Compound  Symmetry  Case  Theory  Distance between the Si-Si neighbours that the load stretches most (at 0% tensile strain) [Å]  Distance between the Si-Si neighbours that the load stretches most (at 1% tensile strain) [Å]  Distance between the Si-Si neighbours that the load stretches most (at 2.5% tensile strain) [Å]  Distance between the Si-Si neighbours that the load stretches most (at 5% tensile strain) [Å]  Distance between the Si-Si neighbours that the load stretches most (at 7.5% tensile strain) [Å]  Distance between the Si-Si neighbours that the load stretches most (at 10% tensile strain) [Å]
cubic Si  No. 227  in tension along [221], other stresses relaxed  DFT-r2SCAN  2.356  2.369  2.389  2.426  2.466  2.510